Simulation summary

LaNiCuSn2 (P4/nmm) by DFT-r2SCAN => calculated band gap with spin-orbit coupling 0.00 eV
SrBiAuSe3 (P2_1/m) by DFT-HSE06 => calculated band gap with spin-orbit coupling 0.00 eV
ordered BiSb0.5As1.5 (Pmmn) by DFT-HSE06 => calculated band gap with spin-orbit coupling 0.00 eV
CuIrO4 (I4_1md) by DFT-r2SCAN => calculated band gap with spin-orbit coupling 0.00 eV
LiIr3O8 (P2_1/c) by DFT-HSE06 => calculated band gap with spin-orbit coupling 0.10 eV, calculated least direct gap with spin-orbit coupling 0.22 eV
Zr9Re4P (P6_3/mmc) by DFT-r2SCAN => calculated band gap with spin-orbit coupling 0.00 eV
Sr8PtN4 (R-3m) by DFT-HSE06 => calculated band gap with spin-orbit coupling 0.00 eV
Y3SbTe2 (P-3m1) by DFT-HSE06 => calculated band gap with spin-orbit coupling 0.00 eV
Ta2WTe6 (C2/m) by r2SCAN+rVV10 => calculated band gap with spin-orbit coupling 0.00 eV
Au2RhIn (P4/mmm) by DFT-r2SCAN => calculated band gap with spin-orbit coupling 0.00 eV
Sc3PTe (P2_1/m) by DFT-r2SCAN => calculated band gap with spin-orbit coupling 0.00 eV
BaAu2Sn2 (P4/nmm) by DFT-r2SCAN => calculated band gap with spin-orbit coupling 0.00 eV